First-principles data

Calculations on the (001) surface of pyroxene SrCoGe2O6 (10.5 Å film) with r2SCAN+rVV10 (remark: doubtful: the result may have an error that comes from the set-up or the analysis) yield a highest spin moment of any atom of 2.639 μ_B. Calculations on arsenic incorporated on the phosphorus sublattice (AsP) (site 2 of 4) in Ga5P4Sb [No. 160] (1 in 16) with DFT (r2SCAN) yield a lattice parameter a of 3.957 angstrom, a lattice parameter c of 48.56 angstrom, a mean distance between the dopant and its 4 nearest neighbours of 2.451 angstrom and a volume change per atom of 0.593 %. With optB86b-vdW, we obtain for a neutral Hf vacancy (site 1 of 3) in Hf3TaAl2C2 [P3m1] (32-atom cell) an average DOS within approximately ±0.4 eV of the Fermi level of 0.378 states/eV per atom. Calculations on a neutral Mg-on-Nb antisite in MgNbZn2 [P4/mmm] (32-atom cell) with DFT (r2SCAN) yield an average DOS within approximately ±0.4 eV of the Fermi level of 0.315 states/eV per atom. Calculations on the (10-10) surface of MgSn5 [No. 189] (14.8 Å film) with BEEF-vdW (remark: doubtful: it includes the strain energy of another functional's geometry) yield a surface energy γ of 0.30 J/m^2. Calculations on the (010) surface of CaYO4 [No. 8] (5.6 Å film) with DFT (r2SCAN) yield an electron work function of 5.07 eV. Calculations on O substituting for N (site 1 of 3) in Zr7C2N5 [P-1] (1 in 10) with r2SCAN+D3(BJ) (remark: doubtful: it includes the strain energy of another functional's geometry) yield a substitution energy E_sub of -1.63 eV. Calculations on VSeSH [No. 6] with rev-vdW-DF2 yield a formation energy of -0.65 eV/atom. Calculations on NbMo5CN5 [No. 6] with DFT-PBEsol yield a mean atomic volume of 10.1 Å³/atom. With MACE-MPA-0 (machine-learned potential), we obtain for BaGeAs [No. 187] a compression modulus of 44 GPa. With DFT (r2SCAN), we obtain for the (11-20) surface of Cd3Hg2Se5 [No. 160] (6.5 Å film) a valence band maximum below the vacuum level of 5.70 eV. With DFT-PBEsol, we obtain for selenium incorporated on the oxygen sublattice (SeO) (6-fold site) in Ba4Ir2O9 [No. 164] (1 in 18) a substitution energy E_sub of 3.09 eV. With DFT-PBEsol, we obtain for the (10-10) surface of CoSn8 [No. 189] (20.8 Å film) a surface energy γ of 0.36 J/m^2. Calculations on a neutral vacant beryllium site (VBe) in BeInAlSe4 [No. 82] (56-atom cell) with RS-DDH yield a calculated largest gap near EF of 1.719 eV and a calculated energy gap between occupied and unoccupied states of 1.719 eV. Calculations on bromine incorporated on the sulfur sublattice (BrS) (site 7 of 8) in HfNbSn2S8 [No. 156] (1 in 24) with rVV10 (remark: doubtful: the cells may differ in a second way, such as a distortion that only some of them made, so their differences needn't come from the stated change) yield a substitution energy E_sub of -0.07 eV. Calculations on the (100) surface of LaCu2GaSn [P4/nmm] (8.7 Å film) with r2SCAN+SOC yield a calculated Eg of 0.00 eV. With DFT (r2SCAN), we obtain for a (010) thin film of LaIrAl (about 8 Å thick (on the ordered crystal's own axes), with In for the outermost Al) a calculated Eg of 0.00 eV. Calculations on the (001) surface of TiV3 [P4/nmm] (12.5 Å film) with vdW-DF-C09 (remark: doubtful: it includes the strain energy of another functional's geometry) yield a surface energy γ of 1.85 J/m^2. With PBEsol+DMFT, we obtain for iron incorporated on the manganese sublattice (FeMn) in LiCu3MnSe4 [No. 215] (1 in 4) a maximum PM-phase persistent d-shell moment of 3.830 μ_B and a largest instantaneous d-shell magnetic moment of 3.966 μ_B. Calculations on a neutral Ti vacancy in TiMnO4 [P2/c] (24-atom cell) with DFT-PBEsol (remark: not the ground state) yield a net spin magnetization integrated over the cell of 8 μ_B and a highest spin moment of any atom of 1.989 μ_B. Calculations on the (110) surface of Ti2NbRh3 [No. 123] (4.1 Å film) with hybrid DFT (HSE06) yield a calculated Eg of 0.00 eV. Calculations on MoZr2N3 [No. 11] with MACE-MPA-0 (machine-learned potential) yield a Hill shear modulus of 104.1 GPa, an E_VRH of 275.7 GPa, a maximum phonon frequency at Γ (simulation cell) of 526.0 1/cm, a ν (Hill average) of 0.324, a polycrystalline longitudinal sound velocity of 7.260 km s⁻¹ and a transverse wave speed cT in a polycrystalline solid of 3.708 km s⁻¹. With HSEsol, we obtain for the (110) surface of Sc2CuS [No. 63] (10.5 Å film) a calculated Eg of 0.00 eV. With EAM (force field), we obtain for the (110) surface of Ti4MoCo3 [P4/mmm] (8.5 Å film) a surface energy γ of 1.72 J/m^2.